DFT results

## TaReSe4 in P-6m2
PBE+D3(BJ) results
formation energy: -0.5 eV per atom

## In2GaAs3 in Imm2
PBE results
formation energy: -0.3 eV per atom

## TiAl3O6 in R3
SevenNet-l3i5 (machine-learned potential) results
formation energy: -2.9 eV per atom

## ZrTiSi2 in Pmc21
PBEsol results
remark: doubtful: it includes the strain energy of another functional's geometry
formation energy: -0.9 eV per atom

## LiSbS2 in P4/mmm
r²SCAN results
formation energy: -0.7 eV per atom

## rock salt aluminum arsenide in Fm-3m
r²SCAN results
formation energy: -0.3 eV per atom
lab value: AlAs (F-43m): formation enthalpy = -27.8 kcal/mol, or -0.603 eV/atom (298 K)

## LiMgF3 in Pm-3m
PBE+D3(BJ) results
formation energy: -3.1 eV per atom

## CaCrSi2O7 in Cmcm
PBE+U results
formation energy: -2.9 eV per atom

## HfZrTiN3 in P-6m2
PET-OMAD-S (machine-learned potential) results
formation energy: -1.9 eV per atom

## Sc4Ru2InAl in Pmmm
PBE results
formation energy: -0.6 eV per atom

## SnGe6Pb in P3m1
LDA results
formation energy: 0.1 eV per atom

## YScAl2N4 in C2/m
r²SCAN results
formation energy: -1.6 eV per atom